Calculated properties

## interstitial Cl in a stack of amorphous Al2O3 sandwiched between Mo(110) electrodes, with an excess of 6.2 O per nm², distance to the outermost electrode plane 2.2 Å, interface 1, sheet density 8.9×10¹³ cm⁻²
r2SCAN results
remark: one site in one model; includes another atom's leaving its site; another form of the defect shifts it differently; only its sign was checked against measurements
shift of the electron barrier (positive if the effective work function rises): 0.37 eV

## isolated Ni atom on a suspended pristine GaS monolayer, adsorbed state, 64-atom supercell of the sheet
HSE06+rVV10 on r2SCAN+rVV10 geometries results
highest filled level relative to the vacuum (on the atom's side): -6.51 eV
lowest empty level relative to the vacuum (on the atom's side): -3.67 eV

## CCHC(C)CO(a) → CCHCC(a) + CO(a) on the ruthenium (10-11) surface
rev-vdW-DF2 results
C-C distance in the transition state (breaking bond): 2.12 Å
magnitude of the transition state's imaginary frequency (rigid slab): 420 cm-1
net Bader charge on the adsorbate in the transition state: -1.40 e
zero-point correction to the forward barrier: -0.07 eV

## rhodium [Fm-3m, #225], Rh-site Ge at the energy barrier top for 1/6[11-2] shear on (111)
PBEsol on r2SCAN geometries results
remark: not checked against measurements
segregation energy (on the site nearest the fault plane, negative if bound): -0.169 eV

## palladium silicide [P-62m, #189], free-standing [2-1-10] nanowire (d = 0.58 nm), modeled as a periodic Pd8Si4 cell of 12 atoms
r2SCAN results
remark: partly reconstructed from the ideal cut
mean change in bond length on relaxing from the ideal cut: -2.5 %
largest distance between nuclei across the wire: 5.0 Å

## substitutional Zn at a site 2.1 Å below the Cu(111) surface
rev-vdW-DF2 results
remark: this method missed its lab check on pure metals
substitution energy (Zn taken from solid Zn, Cu returned to solid Cu): -0.20 eV
segregation energy (from the like site 4.1 Å deep, negative if this site is favored): 0.01 eV

## Al/Sc-terminated Al3Sc(111) with adsorbed N(CH3)3
r2SCAN+rVV10//rev-vdW-DF2 results
remark: the same calculation in rev-vdW-DF2 missed its lab check
adsorption energy (negative if bound): -1.10 eV
formation energy (against CH4(g), NH3(g) and H2(g)): 1.86 eV

## an intermediate of the gas-phase oxidative addition Rh(MeCp) + Si2H6 → Rh(MeCp)(SiH3)2, triplet, with both the old and the new bonds
PW6B95-D3(BJ)//ωB97X-D3(BJ) results
remark: not checked against measurements
enthalpy at 298 K relative to the separated reactants: -142.1 kJ/mol

## o-hafnium oxide [Pca21, #29], nearest-neighbor V_O–V_O pair, charge -1, spin 1/2, on the O site with 4 Hf at a mean 2.18 Å and the O site with 4 Hf at a mean 2.18 Å, about C1 symmetry, nucleus: Hf with 5 O at 2.04 to 2.26 Å, 3.26 Å from the atom with the most spin
HSE06 results
remark: hardly checked against measurements for such a metal; this charge is never the stable one; the electron may be partly the host's own; the orbital term is left out, and may be large; the isotropic part lacks core polarization
isotropic ¹⁷⁷Hf hyperfine coupling a: 81.7 MHz
axial ¹⁷⁷Hf hyperfine coupling b (A∥ = a + 2b): 6.12 MHz

## 8-formula-unit cell of brookite TiO2 with 3 Te substituted for Ti, single SQS, zero stress, space group P1
HSE06 on r2SCAN+rVV10 geometries results
remark: not checked against measurements; the brookite cell's phonons weren't tested
calculated band gap: 3.94 eV

## amorphous Si2N2O (1.7 NH2/nm², 3.4 OH/nm², 3.4 NH/nm²), reaction N-H* + Si3H8 → N-SiH2(SiH3)* + SiH4, 1.18 nm² periodic slab, gas held at 10 Pa
transition-state theory on rev-vdW-DF2//r2SCAN+rVV10 results
remark: this method missed its lab check on sticking probabilities; its edge-sharing tetrahedra may be unusually reactive; one patch of a glass that a learned potential made; the slab has a lower form; with estimated vibrations
log10 of the rate constant of the reaction from the adsorbed state in s⁻¹ (250 °C): -3.1

## pristine (100) facet of MgO, one impact of a neutral 35 eV Ar atom, incident along the normal, on a line that passes 1.09 Å from O at the top and 1.11 Å from Mg at the top, slab at 0 K, depths below the host's highest atom, negative above it
r2SCAN molecular dynamics results
remark: the total energy wasn't well conserved; one trajectory, not a mean
gain in potential energy (at 239.3 fs): 11.80 eV